Computed values

crystal & space group & case & theory & remark & result \\
\hline
NbN & P-6m2 & one O atom captured by the Nb monovacancy, O coordinated by 2 Nb and 4 N & r2SCAN & - & net Bader charge of oxygen -1.03 e; O Bader volume 9.6 Å^3 \\
β-Ga2O3 & C2/m & substitutional Ca impurity at the Ga site (Ca(Ga)), Ga site with 6 O ligands, mean bond length 2.00 Å, net spin moment 1 μB when the charge is 0 and 0 μB when it is -1 & DD-r²SCAN & - & offset ΔQ of the potential energy curve minima for charge states 0 and -1 2.93 amu^½ Å; ΔR_max between charge states 0 and -1 0.24 Å \\
an O vacancy in amorphous Al-Sn-Zn oxide (Al:Sn:Zn = 1:2:4) & - & mean over sites & HISS & a learned potential made the glass; leaves out levels buried in the valence band, so may be too shallow & filled KS defect level referenced to the conduction-band minimum, charge 0 -2.00 eV \\
aqueous cleavage of the Si-C bond of SiF3-CH2SiH3 (a cluster model of SiC or SiCO) by OH⁻ with N(CH3)4⁺ & - & extra explicit H2O: 3, etchant: 1 mol/L, preassociated, mechanism: associative & PBE0-D3(BJ)/SMD//B3LYP-D4 & this method missed its lab check; no saddle was found, so a constrained structure stands in for it & Gibbs free energy of the first transition state (Si-O bond formation and H transfer) relative to the separated reactants at 25 °C 33.7 kJ/mol \\
a-Ga-Zn-O (cation ratio Ga:Zn = 5:1) & - & H atom (of a hydroxyl; nearest O at 0.997 and 1.71 Å; its O has Ga at 1.86 Å (which has 5 O), Ga at 1.94 Å (5 O)) at interstitial H (charge +1; as a hydroxyl; nearest metals Ga at 2.3 Å, Ga at 2.3 Å, Ga at 2.5 Å, Ga at 3.3 Å and Ga at 3.3 Å) & HSE06 on r²SCAN geometries & such values missed their lab check, which had only other elements; a learned potential made the glass & ²H quadrupole coupling constant C_Q 0.198 MHz; quadrupolar asymmetry 0.18 \\
product complex for the gas-phase ligand-exchange reaction Al(CH3)2Cl + SiF4 → Al(CH3)ClF + SiF3CH3 & - & singlet state & ωB97X-D3(BJ) & - & distance between the Si and C atoms that become bonded in the reaction 1.82 Å; Mayer bond index of the Si-C bond that the reaction creates 1.21 \\
the reaction Rh(CH2CHCH2)3* + H* → Rh(CH2CHCH2)2* + CH3CHCH2* on Rh(100) & - & - & rev-vdW-DF2 & this method puts whole depositions too far uphill; a bond is so stretched that an adsorbate may be little more than its pieces & reaction energy with each species adsorbed separately -0.32 eV \\
wurtzite AlN with Mg on 6.25% of the cation sites and W on 2.08% of the cation sites & - & stress-free, one quasi-random Al44Mg3WN48 cell, uniform polarization reversal through the layered hexagonal structure & r²SCAN+rVV10 & not checked against measurements & polarisation switching barrier 178.6 meV per formula unit; end-point energy difference of the switching path (final minus initial) at fixed dopant arrangement -5.2 meV per formula unit; c-axis spontaneous polarization, half the polarization change on switching 131.8 μC cm⁻² \\
Ir & Fm-3m & pair of substitutional titanium (replacing iridium) and interstitial hydrogen atoms, 108 atoms in the defect-free supercell & r2SCAN & - & distance between the titanium and hydrogen atoms in the most energetically favorable arrangement found 2.04 Å \\
V_O–NH complex near the o-Hf0.5Zr0.5O2(100)/a-SiO2 interface & - & orthorhombic Hf0.5Zr0.5O2 side, distance to interface 1 = 0.3 Å & HISS & one site in one model; not checked against measurements & binding energy (positive if bound) relative to a free NH radical, charge +1 before and after 4.31 eV; binding energy (positive if bound) relative to a free NH radical, charge 0 before and after 6.50 eV; binding energy (positive if bound) relative to a free NH radical, charge -1 before and after 6.14 eV; binding energy (positive if bound) relative to a free NH radical (Fermi level at mid-gap of orthorhombic Hf0.5Zr0.5O2) 3.86 eV; binding energy (positive if bound) relative to a free NH radical (Fermi level at the CBM of orthorhombic Hf0.5Zr0.5O2) 5.49 eV \\
(101) surface of α-cristobalite SiO2 with 4.9 Q³ silanols/nm² & - & band of the Si-O stretch of OH bonded to Hf and Si (one mode per cell) at the reacting site after the step O-HfCl3* + MeNH2 → O-HfCl2(NHMe)* + HCl (earlier: HfCl4 binds at O-H and loses Cl as HCl), 1.6 nm² supercell & r²SCAN+rVV10 & not checked against measurements; the product may have lower forms & surface-normal component of the infrared intensity per cell 49 km/mol \\
a-Al2O3 on a-SiO2 & - & O atom (bonded to 2 Al at 1.71 to 1.72 Å with an angle of 167°; 3.3 Å from the defect's centre; 4.7 Å into the amorphous Al2O3 from the interface) at an O vacancy with added 2 H (charge +4; 2.0 Å into the amorphous Al2O3 from the interface) in a stack & PBEsol ΔSCF on HSE06 geometries & atoms' shifts narrowly missed their lab check; one small model of the interface; includes a wider rearrangement of the stack; an unsure alignment; atoms move off their sites; the passivant doesn't stay bonded at the defect & O 1s binding energy shift relative to the average inside the defect-free amorphous Al2O3 1.24 eV; O 1s binding energy shift due to initial-state effects, relative to the line averaged over the interior of the amorphous Al2O3 before the defect is introduced 1.39 eV; O 1s final-state shift, referenced to the mean peak position in the interior of the pristine amorphous Al2O3 -0.15 eV \\
ordered Hf0.5Zr0.5O2 & Pc & substitutional Sr impurity at the Hf site adjacent to a substitutional F impurity at the O site (Sr(Hf)–F(O)), polar orthorhombic phase, Hf and Zr in alternate (001) planes, charge 0, spin 1/2, on the O site with 2 Hf and 1 Zr at a mean 2.11 Å, about C1 symmetry, nucleus: Hf with 7 O at 2.09 to 2.19 Å, 2.12 Å from the atom with the most spin & PBEsol on HSE06 geometries & this charge is never the stable one; the defect's images may have set the spin's place & spin-up minus spin-down electron count in the atom's Voronoi cell -0.005 electrons \\
Li interstitial in a-Ni60Nb40 & - & geometry-optimized from the largest cavities, site average & r2SCAN & this method missed its lab check; a learned potential made the glass; some hops don't start from their lowest state; single hops understate the barrier to diffusion & lowest single-hop migration barrier 1.00 eV \\
saddle point for the gas-phase W(NH2)2Br3 + NH3 → W(NH2)3Br2 + HBr protonolysis reaction & - & reaction path with 2S+1 = 2 & ωB97X-D3(BJ) & - & bond-breaking W···Br distance 3.88 Å; MBO of the breaking W–Br bond 0.08; bond-breaking H···N distance 1.46 Å; MBO of the breaking H–N bond 0.27; r_W–N (forming bond) 2.03 Å; Mayer bond order of the incipient W···N bond 0.93 \\
Ge(100)-(2×1), with one H on each dimer atom & - & band of the N-C stretch of CH3 bonded to N (mixed with the C-C stretch of CH3 bonded to C; rock of CH3 bonded to C; one mode per cell) at the reacting site after the step Ge-H* + Hf(NEtMe)4 → Ge-NEtMe* + HfH(NEtMe)3, 1.3 nm² cell & r²SCAN+rVV10 & the product may have lower forms & ν̃_harm 999 cm⁻¹; ω_harm (D in place of H) 832 cm⁻¹ \\
(OH + H)/Si0.5Ge0.5(100) (Si–OH and Ge–H on each dimer, alternate sides of the row) & - & In atom (in C2H6In; bonded to 2 C, and to O of the surface) of the adsorbed product of the step O-H* + InMe3 → O-InMe2* + CH4, adsorbate coverage of 0.82 per nm² & r²SCAN ΔSCF on r²SCAN+rVV10 geometries & not checked against measurements; one random arrangement of the alloy; the product may have lower forms & In 3d5/2 CLS w.r.t. In bound to 3 C in gaseous Me3In -0.94 eV; initial-state part of the In 3d5/2 binding-energy shift relative to In bonded to 3 C in gaseous InMe3 0.65 eV; screening contribution to the In 3d5/2 binding-energy shift relative to gas-phase TMIn (In bonded to 3 C) -1.59 eV \\
single Hf adatom at an A step (with a square microfacet) of Os(0001) & - & - & r²SCAN+rVV10 & this method missed its lab check on metal adatoms & adsorption energy at the step foot, relative to the free atom (negative = bound) -8.963 eV \\
monoclinic P21/c Hf0.75Zr0.25O2 with 12.5% cation-site Y doping and 3.12% of O sites vacant for charge compensation & - & fully relaxed Hf21Zr7Y4O62 supercell, one special quasi-random structure & r²SCAN+rVV10 & - & mean Bader charge on Y atoms 2.24 e; mean Bader charge on Hf atoms 2.72 e; mean Bader charge on Zr atoms 2.67 e; mean Bader charge on O atoms -1.37 e \\
tetragonal SrTiO3(001) (clean, TiO2-terminated) & - & etch step *TiF3 + HF(g) → *TiF3-F + H (on 1 O), where F is shared with Ti, Sr and Sr (HF splitting its H-F bond; once the site has reacted with 3 HF), surface unit cell of 1.21 nm² & RPBE//r²SCAN+rVV10 & not checked against measurements & adsorption energy of the unreacted molecule (negative = exothermic) -0.34 eV \\
the reaction Si3H8* + F* → SiH3SiH2SiH2* + HF* on Si-terminated PtSi(011) (axes b < a < c) precovered with 5.1 F per nm² & - & 1.58 nm² cell & r²SCAN+rVV10//rev-vdW-DF2 & not checked against measurements; it may split as it lands; the surface itself rearranges & reaction energy with each species adsorbed separately 0.60 eV \\
Mg-doped polar orthorhombic Hf0.75Zr0.25O2 (Pca2₁) with Mg on 6.25% of cation sites and charge-compensating vacancies on 3.12% of O sites & - & fully relaxed Hf23Zr7Mg2O62 supercell, one special quasi-random structure & r²SCAN+rVV10 & not checked against measurements & lattice parameter a 5.212 Å; b-axis length 5.033 Å; unit-cell edge c 5.068 Å \\
SiHCl3 adsorbed on fluorinated rutile SnO2(110), with 4.7 terminal F and 4.7 bridging F per nm² & - & coverage 0.78 per nm², intact & r²SCAN+rVV10 & not checked against measurements; depends on the slab's thickness; at best metastable, as a reacted form is lower in r2SCAN+rVV10 & adsorption energy, negative when adsorption is favourable -0.43 eV \\
C-site vacancy in the interface region of SiO2 on a 4H-SiC(1-100) substrate & - & 5.6 Å inside the 4H-SiC as measured from interface 1, site with 4 bonds to Si & HISS & one site in one model; the same calculation in HSE06 missed its lab check & ε(-1/-2) − E_VBM, 4H-SiC 3.13 eV \\
fluorinated wurtzite ZnO(10-10), with 11.9 F per nm² & - & Cl atom (in Cl3Zr; bonded to Zr, and to Zn of the surface) of reacted ZrCl4 (split into Cl3F2Zr (with F2 from the slab, on O and Zn) and Cl (on Zn)), coverage 0.75 per nm² & r²SCAN+rVV10 & the surface is metastable, as it has a lower form; other products may be lower & bond distance R(Cl–Zr) 2.66 Å; Cl–Zn(surf) bond length 2.33 Å; perpendicular height above the outermost heavy atom of the adsorbate-free substrate 0.5 Å \\
IrO2 & P42/mnm & vanadium diffusing by the vacancy mechanism, substitutional on the Ir site, paired with V_Ir & r2SCAN & this method missed its lab check & extrinsic diffusion activation energy (fixed vacancy concentration) 4.33 eV \\
SiH3CH3* → SiH2CH3* + H* elementary reaction on Si-terminated CoSi2 ((111) facet) with 4.0 cyclopentadienyl groups per nm² preadsorbed & - & 1.49 nm² surface supercell & harmonic transition-state theory on RPBE//rev-vdW-DF2 & the layer has a lower arrangement that the search missed; the barrier may be too high, as the path starts above the reactants' lowest state; the saddle is mainly another motion than the bond's breaking; the reactant is unbound in this method, so this means little & base-10 logarithm of the forward reaction rate constant in s⁻¹ at 200 °C -8.5; base-10 logarithm of the forward reaction rate constant in s⁻¹ at 300 °C -5.1; base-10 logarithm of the forward reaction rate constant in s⁻¹ at 400 °C -2.7 \\
a-Ga-Zn-O (cation ratio Ga:Zn = 2:1) & - & O atom (bonded to 2 Ga and 2 Zn; 3.28 Å from the defect) at interstitial H (charge -1; as H on metal; nearest metals Zn at 1.6 Å, Ga at 1.9 Å, Ga at 2.9 Å, Ga at 2.9 Å and Ga at 3.0 Å) & r2SCAN & not checked against measurements; a learned potential made the glass; usually not the lowest form at this charge; without the cell's charged background, about 0.2 eV higher per unit of positive charge; with the core hole its sign may differ & O 1s BE shift (initial state only) vs. mean O BE of the defect-free film -0.05 eV; initial-state chemical shift of the O 1s XPS binding energy from the same atom's defect-free value -0.20 eV \\
a-In-Zn-O (cation ratio In:Zn = 5:1) & - & O atom (bonded to 2 In and 1 Zn; 3.63 Å from the defect) at an O vacancy holding one H (charge +1; as H on metal; the missing O was bonded to 3 In; nearest metals In at 2.0 Å, In at 2.3 Å, In at 2.3 Å, Zn at 3.0 Å and In at 3.4 Å) & r2SCAN & not checked against measurements; a learned potential made the glass; without the cell's charged background, about 0.2 eV higher per unit of positive charge; with the core hole its sign may differ & O 1s BE shift (initial state only) vs. mean O BE of the defect-free film 0.25 eV; initial-state chemical shift of the O 1s XPS binding energy from the same atom's defect-free value -0.04 eV \\
amorphous In-Ga-Zn oxide (In:Ga:Zn = 2:3:1) & - & O atom (bonded to 2 In, 1 Ga and 1 Zn; to 1 In, 1 Ga and 1 Zn without the defect; 3.01 Å from the defect) at an O vacancy holding one H (charge -1; as H on metal; the missing O was bonded to 1 In, 1 Ga and 2 Zn; nearest metals Zn at 1.8 Å, Zn at 1.9 Å, Ga at 2.1 Å, In at 2.4 Å and In at 3.4 Å) & r2SCAN & not checked against measurements; a learned potential made the glass; metals trap two of the electrons, and in HSE06 such forms are almost never as stable as charge +1; without the cell's charged background, about 0.2 eV higher per unit of positive charge; with the core hole its sign may differ & O 1s BE shift (initial state only) vs. mean O BE of the defect-free film -0.29 eV; initial-state chemical shift of the O 1s XPS binding energy from the same atom's defect-free value 0.03 eV \\
Ga/1H-WS2 free-standing monolayer with two adjacent top-face S monovacancies (one Ga atom) & - & - & rev-vdW-DF2 on r²SCAN+rVV10 geometries & not checked against measurements & through-layer migration barrier for an atom landing on the upper face, relative to its landing site 4.15 eV; E_b(bottom→top) through the sheet, referenced to the landing site 3.80 eV \\
P substituting for Si at the coincidence interface of C54 TiSi2(001) with two sheets of graphene & - & substituting on the most compressed Si site, one solute atom per 0.59 nm², matched at 1:4 surface cells, rotated by 0.1°, graphene strained by -2.8% and -3.4%, with a the shortest axis and c the longest & r²SCAN+rVV10 & not checked against measurements; an idealized interface, with no sites tried inside the graphene & segregation energy E_seg (zero: solute substituting in bulk TiSi2, negative: bound) 0.17 eV \\